Simulation summary

- Pb8 Sc3 Zr5 (Cm, #8): MS-B86bl (remark: doubtful: it includes the strain energy of another functional's geometry) alloy formation enthalpy from the Pnma parent compounds ScPb and ZrPb -1.800 meV atom⁻¹
- Zr3Sc5Pb8 (Cm): MS-B86bl (remark: doubtful: it includes the strain energy of another functional's geometry) alloy formation enthalpy from the Pnma parent compounds ScPb and ZrPb 0.409 meV atom⁻¹